First-principles data

gaseous SiH2(NCMe) (name: (acetonitrile)dihydridosilicon) was studied in PBE0-D3(BJ)//ωB97X-D3(BJ) (remark: not checked against measurements), where its vertical ionization energy equals 7.22 eV, its adiabatic ionization energy equals 6.64 eV, its electron affinity (adiabatic, anion in loosely held pieces) equals 0.66 eV and its E(neutral) − E(anion) at the optimised anion geometry (weakly bound fragments) equals 1.72 eV.
the CoH(PF₂)(PF₃)* fragmentation step giving CoH(PF₃)* + PF₂* on a CoAl(110) slab with an Al/Co mixed termination was studied in rev-vdW-DF2 (remark: this method missed its lab check), where its activation barrier relative to the adsorbed reactant equals 0.81 eV.
the addition reaction MoO₂F₂ + Si₂H₆ → MoO(SiH₃O)(SiH₃)F₂ in the gas phase was studied in ωB97M-V//ωB97X-D3(BJ) (remark: not checked against measurements), where its Δ‡H at 298 K (singlet PES, referenced to separated reactants) equals 111.3 kJ/mol.
Within rev-vdW-DF2, the reaction SiI3* → SiI2* + I* on Si-terminated CoSi2(111) is found to have a Si–I distance in the transition state, breaking bond of 2.71 angstrom, a ν‡ (magnitude of the imaginary frequency, fixed slab) of 21 cm⁻¹, a Bader charge on the adsorbate in the transition state (net) of -0.08 e and a zero-point vibrational energy correction to the forward reaction barrier of -0.01 eV.